Computed values

Q: What does r2SCAN meta-GGA give for VMoRh in P4/nmm?
A: The absorptive part of the interband relative permittivity at 3 eV is 26 and the absorptive part of the interband relative permittivity at 5 eV is 14.